Computed values

Compound	System	Functional	Remark	Thermochemical onset at 0 K [eV]
gas-phase dissociative ionization e⁻ + Pt(CO)3(SMe2) → Pt(CO)3⁺ + Me2S + 2 e⁻	-	ωB97M-V//ωB97X-D3(BJ)	not checked against measurements	8.85
gas-phase ion-pair formation e⁻ + HfCl3(NMe2) → HfCl3⁻ + NMe2⁺ (rearranged) + e⁻	-	B2GP-PLYP-D3(BJ)//ωB97X-D3(BJ)	not checked against measurements	8.73
gas-phase dissociative electron attachment e⁻ + AsMe2(OiPr) → AsMe2⁻ + OiPr	-	B2GP-PLYP-D3(BJ)//ωB97X-D3(BJ)	not checked against measurements	2.57
gas-phase dissociative ionization e⁻ + NbF5(OMe2) → NbF5⁺ + Me2O + 2 e⁻	-	r²SCAN-D4//ωB97X-D3(BJ)	not checked against measurements	14.17
gas-phase ion-pair formation e⁻ + Te(NH2)(NEt2) → Te(NH2)⁻ + NEt2⁺ (rearranged) + e⁻	-	CCSD(T)//ωB97X-D3(BJ)	not checked against measurements	5.41
gas-phase ion-pair formation e⁻ + ScCp2Br → ScCpBr⁺ + Cp⁻ + e⁻	-	r²SCAN-D4//ωB97X-D3(BJ)	not checked against measurements	8.39
the gas-phase dissociative ionization e⁻ + LaCl2(OEt) → LaCl2 + OEt⁺ (rearranged) + 2 e⁻	-	CCSD(T)//ωB97X-D3(BJ)	not checked against measurements	11.40
gas-phase dissociative ionization e⁻ + Zr(OMe)4(NHMe2) → Zr(OMe)3(NHMe2)⁺ + OCH3 + 2 e⁻	-	r²SCAN-D4//ωB97X-D3(BJ)	not checked against measurements	8.78
gas-phase dissociative electron attachment e⁻ + LaH(OEt)2 → LaH(OEt) + OEt⁻	-	PBE0-D3(BJ)//ωB97X-D3(BJ)	not checked against measurements	3.09
the gas-phase dissociative electron attachment e⁻ + NiH(dmamp) → Ni(dmamp)⁻ + H	dmamp: 1-dimethylamino-2-methyl-2-propoxo	ωB97M-V//ωB97X-D3(BJ)	not checked against measurements; a ground state's spin is unsure	2.57
the gas-phase dissociative ionization e⁻ + La(iPr-fmd)3 → La(iPr-fmd)2 + iPr-fmd⁺ (rearranged) + 2 e⁻	iPr-fmd: N,N'-diisopropylformamidinato	B2GP-PLYP-D3(BJ)//ωB97X-D3(BJ)	not checked against measurements	10.75
gas-phase dissociative ionization e⁻ + V(NtBu)I3 → VI3⁺ + NtBu + 2 e⁻	-	B2GP-PLYP-D3(BJ)//ωB97X-D3(BJ)	not checked against measurements; the double hybrid and the other functionals disagree; spin-contaminated	13.55
gas-phase dissociative electron attachment e⁻ + NbF5(SMe2) → NbF4(SMe2)⁻ (as loosely held pieces) + F	-	r²SCAN-D4//ωB97X-D3(BJ)	not checked against measurements	4.78
gas-phase dissociative ionization e⁻ + SnCl3(SMe) → SnCl3 + SMe⁺ (rearranged) + 2 e⁻	-	PBE0-D3(BJ)//ωB97X-D3(BJ)	not checked against measurements	10.67
gas-phase dissociative ionization e⁻ + SeCl(OSiMe3) → Se(OSiMe3) + Cl⁺ + 2 e⁻	-	PBE0-D3(BJ)//ωB97X-D3(BJ)	not checked against measurements	15.66
gas-phase dissociative ionization e⁻ + MnCp(C2H4)(CO)2 → Mn(C2H4)(CO)2⁺ + Cp + 2 e⁻	-	B2GP-PLYP-D3(BJ)//ωB97X-D3(BJ)	not checked against measurements; the double hybrid and the other functionals disagree	11.50
ionizing electron–Cr(CO)4(OH2) collision producing Cr(CO)4 + H2O⁺ + 2e in the gas phase	-	PBE0-D3(BJ)//ωB97X-D3(BJ)	not checked against measurements	13.42
gas-phase ion-pair formation e⁻ + Y(tBu)Cl2 → YCl2⁻ + tBu⁺ + e⁻	-	CCSD(T)//ωB97X-D3(BJ)	not checked against measurements	7.76
gas-phase dissociative ionization e⁻ + NiF(iPr-amd) → NiF⁺ + iPr-amd + 2 e⁻	iPr-amd: N,N'-diisopropylacetamidinato	PBE0-D3(BJ)//ωB97X-D3(BJ)	not checked against measurements	13.08
gas-phase ion-pair formation e⁻ + CrCpF → CrF⁺ + Cp⁻ + e⁻	-	r²SCAN-D4//ωB97X-D3(BJ)	not checked against measurements	9.65
the gas-phase dissociative ionization e⁻ + GaMe3(thf) → GaMe2(thf) + CH3⁺ + 2 e⁻	thf: tetrahydrofuran	r²SCAN-D4//ωB97X-D3(BJ)	not checked against measurements	13.28
gas-phase dissociative ionization e⁻ + SbH(tBu)2 → Sb(tBu)2 + H⁺ + 2 e⁻	-	r²SCAN-D4//ωB97X-D3(BJ)	not checked against measurements	16.36
gas-phase ion-pair formation e⁻ + W(CO)4(thf) → W(CO)3(thf)⁻ + CO⁺ + e⁻	thf: tetrahydrofuran	r²SCAN-D4//ωB97X-D3(BJ)	not checked against measurements	14.94
gas-phase dissociative electron attachment e⁻ + La(NEtMe)2(OH) → La(NEtMe)2⁻ + OH	-	PBE0-D3(BJ)//ωB97X-D3(BJ)	not checked against measurements	4.54